{"formula": "La₃SeO₃", "sg": "R-3", "case": "neutral O vacancy defect, supercell size: 28 atoms", "xc": "HSE06", "computed widest gap near the Fermi level [eV]": 2.326, "computed gap between filled and empty levels [eV]": 0.532}
{"formula": "LaTa2Fe3", "sg": "P4/mmm", "case": "(110) surface, 6.4 Å film", "xc": "AM05", "magnetic moment [μB/atom]": 0.42}
{"formula": "Ag₄Cu₅", "sg": "Cm", "case": "substitutional Co impurity at the Cu site (site 2 of 5), 1 out of 20", "xc": "PBEsol", "substitution energy [eV]": 0.86}
{"formula": "HCoO2", "sg": "R-3m", "case": "(10-10) surface, 8.2 Å film", "xc": "r2SCAN+rVV10", "work function [eV]": 5.87}
{"formula": "La2OS2", "case": "(010) film, about 8 Å thick (on the ordered crystal's own axes)", "xc": "LDA", "ionization potential [eV]": 4.81}
{"formula": "Pd2Au2Cu", "sg": "C2/m", "case": "(110) surface, 3.5 Å film", "xc": "PET-OMAD-S (machine-learned potential)", "surface energy [J/m2]": 1.60}
{"formula": "SnGe₂ (001) surface", "sg": "Cmcm", "case": "H-terminated 10.3 Å slab", "xc": "r2SCAN+SOC", "work function [eV]": 3.99}
{"formula": "NaAlSe₂ (110) surface", "sg": "I-42d", "case": "9.4 Å thick film", "xc": "PBEsol+D3", "electron affinity [eV]": 2.71}
{"formula": "WMoAs₂Br₂", "sg": "P3m1", "case": "substitutional S impurity at the Br site (next to 3 Mo), 1 out of 8", "xc": "rev-vdW-DF2", "computed widest gap near the Fermi level [eV]": 0.369, "computed gap between filled and empty levels [eV]": 0.000}
{"formula": "ZrAg₅ (110) surface", "sg": "P4/mmm", "case": "4.1 Å thick film", "xc": "HISS", "remark": "doubtful", "density of states within about 0.2 eV of the Fermi level [states/eV per atom]": 0.640}
{"formula": "Sr₂PtI", "sg": "P2₁/m", "case": "neutral I vacancy defect, supercell size: 32 atoms", "xc": "HSE06", "density of states within about 0.4 eV of the Fermi level [states/eV per atom]": 0.361}
{"formula": "Ti₂CrCo", "sg": "Fm-3m", "xc": "r2SCAN", "remark": "doubtful; without LO-TO splitting", "highest zone-center phonon [cm-1]": 240}
{"formula": "Ca₂CdO₃ (10-10) surface", "sg": "P-3m1", "case": "5.9 Å thick film", "xc": "PBEsol", "surface energy [J/m2]": 1.48}
{"formula": "Mo₃ReS₄Se₄", "sg": "Pmm2", "xc": "GFN1-xTB (tight binding)", "remark": "doubtful: it relaxed to a cell whose proportions differ from the given one's by over 8%", "density of states within about 0.4 eV of the Fermi level [states/eV per atom]": 0.252}
{"formula": "MoWS₂Se₂", "sg": "P2/m", "xc": "LDA", "remark": "doubtful: it includes the strain energy of another functional's geometry", "formation energy [eV/atom]": -0.87}
{"formula": "Pd9Al2Bi", "sg": "P4/mmm", "case": "neutral Al vacancy, 48-atom cell", "xc": "HSE06", "density of states within about 0.4 eV of the Fermi level [states/eV per atom]": 0.397}